crystal & symmetry & case & functional & surface formation energy [J/m2] \\
\hline
(101) tetragonal SrMgZnSn2 surface & P4/nmm & - & r2SCAN meta-GGA & 0.7 \\
Ba3PbCl4F4 & P4mm & (110) surface & r2SCAN+rVV10 & 0.7 \\
(111) orthorhombic SmGaSb2 surface & C2221 & - & r2SCAN meta-GGA & 0.7 \\
(102) tetragonal CuMgAuSiTe4 surface & I-4 & - & r2SCAN+rVV10 & 0.4 \\
Ba3SrMg2Te2O12 & R3m & (01-18) surface & r2SCAN meta-GGA & 1.3 \\
(111) tetragonal Y5Ir4Ge10 surface & P4/mbm & - & r2SCAN meta-GGA & 1.4 \\
Y5Au2 & C2/c & (110) surface & r2SCAN meta-GGA & 1.2 \\
Zn2GeSiP4 & I-4 & (110) surface & r2SCAN+rVV10 & 1.1 \\
(21-1) monoclinic CaYAlSiO6 surface & Pc & - & r2SCAN meta-GGA & 1.5 \\
GaCrO3 & R-3 & (0001) surface & r2SCAN meta-GGA & 1.2 \\
HfZr2Co9 & R-3m & (0001) surface & r2SCAN meta-GGA & 2.3 \\
(110) monoclinic Cd2Sn2As3P surface & C2 & - & r2SCAN meta-GGA & 0.7 \\